Sc5CoRu4 (P4/mmm)
functional: r²SCAN
remark: metallic, and in good metals electrons carry most of the heat
Pugh ratio (K/G): 2.34
longitudinal wave speed c_L: 5.54 km s⁻¹
v_t: 2.89 km s⁻¹
Debye-averaged speed of sound: 3.23 km s⁻¹
θ_D: 381 K
minimal lattice thermal conductivity (k_min): 0.99 W/m-K

Mg3Ir2PtIn3 (P-62m)
functional: r²SCAN
remark: metallic, and in good metals electrons carry most of the heat
Pugh ratio (K/G): 2.62
longitudinal wave speed c_L: 4.13 km s⁻¹
v_t: 2.08 km s⁻¹
Debye-averaged speed of sound: 2.33 km s⁻¹
θ_D: 266 K
minimal lattice thermal conductivity (k_min): 0.68 W/m-K

GaCrO3 (C2/c)
functional: r2SCAN+U
Pugh ratio (K/G): 2.37
longitudinal wave speed c_L: 7.50 km s⁻¹
v_t: 3.89 km s⁻¹
Debye-averaged speed of sound: 4.36 km s⁻¹
θ_D: 592 K
minimal lattice thermal conductivity (k_min): 1.8 W/m-K

Mn(BH4)2 (I41/acd)
functional: r²SCAN
Pugh ratio (K/G): 2.45
longitudinal wave speed c_L: 5.51 km s⁻¹
v_t: 2.83 km s⁻¹
Debye-averaged speed of sound: 3.17 km s⁻¹
θ_D: 471 K
minimal lattice thermal conductivity (k_min): 1.6 W/m-K